Simulation summary

Crystal; Space group; Method; Net magnetic moment [μB/atom]
La2RuAl3; R-3m, #166; PBE; 0.00
MoAsTeSe; P-3m1, #164; r2SCAN+D4; 0.00